Calculated properties

Task: estimate the DFT (r2SCAN) result for the Ti_Si substitutional defect at the coincidence-site-lattice interface of Si-terminated CoSi2(111) and Ru(0001) (0.86 nm² of interface per solute atom, supercell with 7:13 surface cells, rotation angle 5.2°, in-plane strains in Ru of 2% and 2%) (remark: not checked against measurements; an idealized interface, with no sites tried inside the Ru).
Answer: energy change on moving the solute from a substitutional site in bulk CoSi2 to the most stable segregation site -0.52 eV

Task: estimate the DFT (r2SCAN) result for Ru replacing Si at the Σ9 (221) symmetric tilt grain boundary about [1-10] in fluorite-type CoSi2 (solute coverage of one atom per 1.27 nm²) (remark: not checked against measurements; the solute relaxes over 1 Å off that site).
Answer: energy change on moving the solute from a substitutional site in bulk CoSi2 to the most stable segregation site -1.21 eV